Simulation summary

Compound; Space group; Functional; Result
HP-SnPdLa; -; r2SCAN; "mean phonon frequency ⟨ω⟩ for La atoms 102 cm⁻¹; mean phonon frequency ⟨ω⟩ for Pd atoms 95 cm⁻¹; mean phonon frequency ⟨ω⟩ for Sn atoms 114 cm⁻¹"
Ag2SrSiS4; I222, orthorhombic; r2SCAN; "mean phonon frequency ⟨ω⟩ for Ag atoms 72 cm⁻¹; mean phonon frequency ⟨ω⟩ for Sr atoms 87 cm⁻¹; mean phonon frequency ⟨ω⟩ for Si atoms 388 cm⁻¹; mean phonon frequency ⟨ω⟩ for S atoms 239 cm⁻¹"
NiMgF6; R-3, rhombohedral; r2SCAN+U; "mean phonon frequency ⟨ω⟩ for Mg atoms 313 cm⁻¹; mean phonon frequency ⟨ω⟩ for Ni atoms 404 cm⁻¹; mean phonon frequency ⟨ω⟩ for F atoms 345 cm⁻¹"
Mo4La5O16; P1, triclinic; r2SCAN+U; "mean phonon frequency ⟨ω⟩ for La atoms 122 cm⁻¹; mean phonon frequency ⟨ω⟩ for Mo atoms 253 cm⁻¹; mean phonon frequency ⟨ω⟩ for O atoms 404 cm⁻¹"
Ga2AgLiTe4; I-4, tetragonal; r2SCAN+rVV10; "mean phonon frequency ⟨ω⟩ for Li atoms 316 cm⁻¹; mean phonon frequency ⟨ω⟩ for Ag atoms 80 cm⁻¹; mean phonon frequency ⟨ω⟩ for Ga atoms 162 cm⁻¹; mean phonon frequency ⟨ω⟩ for Te atoms 106 cm⁻¹"
barium cuprate; Cmcm, orthorhombic; r2SCAN; "mean phonon frequency ⟨ω⟩ for Ba atoms 106 cm⁻¹; mean phonon frequency ⟨ω⟩ for Cu atoms 218 cm⁻¹; mean phonon frequency ⟨ω⟩ for O atoms 348 cm⁻¹"
Sb4Se3; R-3m, rhombohedral; r2SCAN+rVV10; "⟨ω_ph⟩ 104 cm⁻¹; Debye temperature Θ_D based on the mean phonon frequency ⟨ω⟩ 199 K; maximum phonon gap 0 cm⁻¹; zero-point vibrational energy (ZPVE) 19.3 meV per atom; specific isochoric heat capacity c_v at T = 298 K 0.235 kJ/(kg K)"
CaNa2P4O12; P4/nbm, tetragonal; r2SCAN; "mean phonon frequency ⟨ω⟩ for Na atoms 193 cm⁻¹; mean phonon frequency ⟨ω⟩ for Ca atoms 202 cm⁻¹; mean phonon frequency ⟨ω⟩ for P atoms 635 cm⁻¹; mean phonon frequency ⟨ω⟩ for O atoms 530 cm⁻¹"
6R-plumbous iodide; -; r2SCAN+rVV10; "mean phonon frequency ⟨ω⟩ for Pb atoms 58 cm⁻¹; mean phonon frequency ⟨ω⟩ for I atoms 68 cm⁻¹"
2H-molybdenum(IV) selenide; -; r2SCAN+rVV10; "mean phonon frequency ⟨ω⟩ for Mo atoms 233 cm⁻¹; mean phonon frequency ⟨ω⟩ for Se atoms 189 cm⁻¹"
η-Cu2Ti4O; -; r2SCAN; "mean phonon frequency ⟨ω⟩ for Ti atoms 235 cm⁻¹; mean phonon frequency ⟨ω⟩ for Cu atoms 175 cm⁻¹; mean phonon frequency ⟨ω⟩ for O atoms 426 cm⁻¹"
C4H14F2N2O10P2U2; P-1; r2SCAN+rVV10; mean phonon frequency ⟨ω⟩ for F atoms 263 cm⁻¹
NiAs-type SnIr; -; r2SCAN; "mean phonon frequency ⟨ω⟩ for Ir atoms 112 cm⁻¹; mean phonon frequency ⟨ω⟩ for Sn atoms 143 cm⁻¹"
ZrSiTe4; Cmc21, orthorhombic; r2SCAN+rVV10; "mean phonon frequency ⟨ω⟩ for Zr atoms 174 cm⁻¹; mean phonon frequency ⟨ω⟩ for Si atoms 276 cm⁻¹; mean phonon frequency ⟨ω⟩ for Te atoms 105 cm⁻¹"
ferroelectric barium aluminum oxide; -; r2SCAN; "mean phonon frequency ⟨ω⟩ for Ba atoms 93 cm⁻¹; mean phonon frequency ⟨ω⟩ for Al atoms 493 cm⁻¹; mean phonon frequency ⟨ω⟩ for O atoms 455 cm⁻¹"
caesium tribromide; Pnma, orthorhombic; r2SCAN+rVV10; "mean phonon frequency ⟨ω⟩ for Cs atoms 55 cm⁻¹; mean phonon frequency ⟨ω⟩ for Br atoms 92 cm⁻¹"
K6MnSe4; P63mc; r2SCAN+rVV10; "mean phonon frequency ⟨ω⟩ for K atoms 113 cm⁻¹; mean phonon frequency ⟨ω⟩ for Mn atoms 161 cm⁻¹; mean phonon frequency ⟨ω⟩ for Se atoms 108 cm⁻¹"
Ir2SrBa3O9; C2/c, monoclinic; r2SCAN; "mean phonon frequency ⟨ω⟩ for Ba atoms 79 cm⁻¹; mean phonon frequency ⟨ω⟩ for Sr atoms 178 cm⁻¹; mean phonon frequency ⟨ω⟩ for Ir atoms 199 cm⁻¹; mean phonon frequency ⟨ω⟩ for O atoms 374 cm⁻¹"
PdZn2O4; Imma, orthorhombic; r2SCAN; "⟨ω_ph⟩ 354 cm⁻¹; Debye temperature Θ_D based on the mean phonon frequency ⟨ω⟩ 679 K; maximum phonon gap 0 cm⁻¹; zero-point vibrational energy (ZPVE) 65.9 meV per atom; specific isochoric heat capacity c_v at T = 298 K 0.445 kJ/(kg K)"
CoMg6O8; Fm-3m, cubic; r2SCAN+U; "mean phonon frequency ⟨ω⟩ for Mg atoms 347 cm⁻¹; mean phonon frequency ⟨ω⟩ for Co atoms 362 cm⁻¹; mean phonon frequency ⟨ω⟩ for O atoms 467 cm⁻¹"
HgP2; R3m, rhombohedral; r2SCAN+rVV10; "mean phonon frequency ⟨ω⟩ for Hg atoms 34 cm⁻¹; mean phonon frequency ⟨ω⟩ for P atoms 286 cm⁻¹"
GdKGeS4; P21, monoclinic; r2SCAN+rVV10; "mean phonon frequency ⟨ω⟩ for K atoms 99 cm⁻¹; mean phonon frequency ⟨ω⟩ for Gd atoms 101 cm⁻¹; mean phonon frequency ⟨ω⟩ for Ge atoms 217 cm⁻¹; mean phonon frequency ⟨ω⟩ for S atoms 235 cm⁻¹"
TiBaF5; C2/c, monoclinic; r2SCAN+U; "mean phonon frequency ⟨ω⟩ for Ba atoms 105 cm⁻¹; mean phonon frequency ⟨ω⟩ for Ti atoms 313 cm⁻¹; mean phonon frequency ⟨ω⟩ for F atoms 249 cm⁻¹"
TaRb3S4; Pnma, orthorhombic; r2SCAN+rVV10; "mean phonon frequency ⟨ω⟩ for Rb atoms 73 cm⁻¹; mean phonon frequency ⟨ω⟩ for Ta atoms 150 cm⁻¹; mean phonon frequency ⟨ω⟩ for S atoms 218 cm⁻¹"
BaPdS2O8; C2/m, monoclinic; r2SCAN; "mean phonon frequency ⟨ω⟩ for Ba atoms 88 cm⁻¹; mean phonon frequency ⟨ω⟩ for Pd atoms 186 cm⁻¹; mean phonon frequency ⟨ω⟩ for S atoms 670 cm⁻¹; mean phonon frequency ⟨ω⟩ for O atoms 507 cm⁻¹"
HfMnBa2O6; Fm-3m, cubic; r2SCAN+U; "mean phonon frequency ⟨ω⟩ for Ba atoms 123 cm⁻¹; mean phonon frequency ⟨ω⟩ for Mn atoms 322 cm⁻¹; mean phonon frequency ⟨ω⟩ for Hf atoms 160 cm⁻¹; mean phonon frequency ⟨ω⟩ for O atoms 400 cm⁻¹"
zirconium pyrovanadate; Pa-3, cubic; r2SCAN; "mean phonon frequency ⟨ω⟩ for Zr atoms 204 cm⁻¹; mean phonon frequency ⟨ω⟩ for V atoms 432 cm⁻¹; mean phonon frequency ⟨ω⟩ for O atoms 402 cm⁻¹"
magnesium metaphosphate; C2/c, monoclinic; r2SCAN; "mean phonon frequency ⟨ω⟩ for Mg atoms 319 cm⁻¹; mean phonon frequency ⟨ω⟩ for P atoms 648 cm⁻¹; mean phonon frequency ⟨ω⟩ for O atoms 541 cm⁻¹"
Nb3Tl2Br9; C2/m, monoclinic; r2SCAN+rVV10; "mean phonon frequency ⟨ω⟩ for Tl atoms 42 cm⁻¹; mean phonon frequency ⟨ω⟩ for Nb atoms 203 cm⁻¹; mean phonon frequency ⟨ω⟩ for Br atoms 122 cm⁻¹"
cesium orthophosphate; Pnma, orthorhombic; r2SCAN; "mean phonon frequency ⟨ω⟩ for Cs atoms 67 cm⁻¹; mean phonon frequency ⟨ω⟩ for P atoms 611 cm⁻¹; mean phonon frequency ⟨ω⟩ for O atoms 432 cm⁻¹"
barium manganese tantalate; P-3m1, trigonal; r2SCAN+U; "mean phonon frequency ⟨ω⟩ for Ba atoms 104 cm⁻¹; mean phonon frequency ⟨ω⟩ for Mn atoms 195 cm⁻¹; mean phonon frequency ⟨ω⟩ for Ta atoms 181 cm⁻¹; mean phonon frequency ⟨ω⟩ for O atoms 391 cm⁻¹"
strontium monouranate; Pbcm, orthorhombic; r2SCAN; "mean phonon frequency ⟨ω⟩ for Sr atoms 120 cm⁻¹; mean phonon frequency ⟨ω⟩ for U atoms 163 cm⁻¹; mean phonon frequency ⟨ω⟩ for O atoms 368 cm⁻¹"